We ran rev-vdW-DF2 on BP in P6$_3$/mmc, no. 194 (-1.5% (0001) biaxial strain) and found that its hole effective mass m$_h$* harmonically averaged over directions is 0.303 m₀, its elastic strain energy is 12.22 meV atom⁻¹ and its mean biaxial stress (tension positive) is -7.751 GPa.
When CdMg$_2$Zn$_2$SeTe$_4$ in Cm, no. 8 is calculated with r2SCAN meta-GGA, the hole effective mass m$_h$* harmonically averaged over directions is 0.384 m₀.